First-principles data

HfAu2Zn3 [P6/mmm]
functional: r2SCAN meta-GGA
N(EF) including spin-orbit coupling: 0.32 per eV per atom

TaAu2 [I4/mmm]
functional: r2SCAN meta-GGA
N(EF) including spin-orbit coupling: 0.53 per eV per atom

Sc4PI5 [C2/m]
functional: r2SCAN+rVV10
N(EF) including spin-orbit coupling: 0.33 per eV per atom

YPtZnGe2 [I-4m2]
functional: r2SCAN meta-GGA
N(EF) including spin-orbit coupling: 0.20 per eV per atom

Nb2WFe5B2 [P4/mbm]
functional: r2SCAN meta-GGA
N(EF) including spin-orbit coupling: 0.50 per eV per atom
cohesive energy per atom with spin-orbit coupling (SOC): 5.73 eV atom⁻¹

ZrPd2Au [I4/mmm]
functional: r2SCAN meta-GGA
N(EF) including spin-orbit coupling: 0.33 per eV per atom

NiRh2Ir [I4/mmm]
functional: r2SCAN meta-GGA
N(EF) including spin-orbit coupling: 1.10 per eV per atom
cohesive energy per atom with spin-orbit coupling (SOC): 5.38 eV atom⁻¹

CaPdSb [Pnma]
functional: r2SCAN meta-GGA
N(EF) including spin-orbit coupling: 0.46 per eV per atom

Ir6InB5 [C2/m]
functional: r2SCAN meta-GGA
N(EF) including spin-orbit coupling: 0.36 per eV per atom

YbAu2 [I4/mmm]
functional: r2SCAN meta-GGA
N(EF) including spin-orbit coupling: 1.94 per eV per atom

LaPtIn6 [P4/mmm]
functional: r2SCAN meta-GGA
N(EF) including spin-orbit coupling: 0.28 per eV per atom

V6WMn2 [C2/m]
functional: r2SCAN meta-GGA
N(EF) including spin-orbit coupling: 0.74 per eV per atom
cohesive energy per atom with spin-orbit coupling (SOC): 4.71 eV atom⁻¹

Sr2ErReO6 [Fm-3m]
functional: r2SCAN meta-GGA
remark: 4f levels left out
N(EF) including spin-orbit coupling: 0.21 per eV per atom

Ba4Au3Sn [Pmm2]
functional: r2SCAN meta-GGA
N(EF) including spin-orbit coupling: 0.67 per eV per atom

Sr2GaSnS5 [Cmc21]
functional: r2SCAN meta-GGA
N(EF) including spin-orbit coupling: 0.39 per eV per atom

Sc2PtAlS [P4/nmm]
functional: r2SCAN meta-GGA
N(EF) including spin-orbit coupling: 0.54 per eV per atom
cohesive energy per atom with spin-orbit coupling (SOC): 5.43 eV atom⁻¹

Ta2Co3P [P63/mmc]
functional: r2SCAN meta-GGA
N(EF) including spin-orbit coupling: 0.70 per eV per atom
cohesive energy per atom with spin-orbit coupling (SOC): 5.80 eV atom⁻¹

HfMoSi [Pnma]
functional: r2SCAN meta-GGA
N(EF) including spin-orbit coupling: 0.38 per eV per atom

Pd2CuAgAu4 [P4/mmm]
functional: r2SCAN meta-GGA
N(EF) including spin-orbit coupling: 0.32 per eV per atom

LaPtGa2Al [Imm2]
functional: r2SCAN meta-GGA
N(EF) including spin-orbit coupling: 0.45 per eV per atom

Sc3Ir3Ge2Si [P-62m]
functional: r2SCAN meta-GGA
N(EF) including spin-orbit coupling: 0.26 per eV per atom

Ba2Ag3ZnSb4 [P-4m2]
functional: r2SCAN+rVV10
N(EF) including spin-orbit coupling: 0.17 per eV per atom

Li2US3 [C2/m]
functional: r2SCAN meta-GGA
N(EF) including spin-orbit coupling: 0.17 per eV per atom

Cu2AuAl2 [C2/m]
functional: r2SCAN meta-GGA
N(EF) including spin-orbit coupling: 0.20 per eV per atom